Simulation summary

[DFT (PBEsol)] dibismuth tetroxide (BiO2) [No. 15], biaxially strained by +3% in the (001) plane, cell otherwise fixed: energy relative to the unstrained cell = 15.27 meV/atom, mean in-plane stress, positive in tension = 5.687 GPa